{"formula": "InGaZnO4 in the amorphous state", "case": "O atom (bonded to 2 In and 2 Ga; to 1 In and 2 Ga without the defect; 3.62 Å from the defect) at an O vacancy (charge +2; the missing O was bonded to 2 Ga and 1 Zn; nearest metals Zn at 1.6 Å, Ga at 2.3 Å, Ga at 2.3 Å, Ga at 2.6 Å and Ga at 3.2 Å)", "xc": "LAK on r²SCAN geometries", "remark": "such values missed their lab check; a learned potential made the glass", "quadrupole coupling C_Q of ¹⁷O [MHz]": 4.46}